crystal; system; method; remark; ¹⁷O NMR quadrupolar coupling parameter C_Q [MHz]; quadrupole asymmetry parameter η
amorphous InGaZnO4 of low density (4.75 g/cm³); "O atom (neighbours Ga at 1.90 Å (which has 4 O), Zn at 2.00 Å (4 O), In at 2.21 Å (5 O), In at 2.51 Å (5 O); 2.5 Å from the defect) at interstitial H (charge -1; as H on metal; nearest metals Ga at 1.6 Å, Ga at 2.0 Å, Ga at 2.8 Å, Zn at 3.3 Å and In at 3.4 Å)"; HSE06 on r2SCAN geometries; "such values missed their lab check; a learned potential made the glass; usually not the lowest form at this charge"; 3.38; 0.71